| compound | space group | method | volume [Å³ per atom] |
|---|---|---|---|
| TaV3Cr2B4 | I4/m | DFT (r2SCAN) | 9.9 |
| Au6CoPd | Fm-3m, no. 225 | DFT-PBEsol | 16.0 |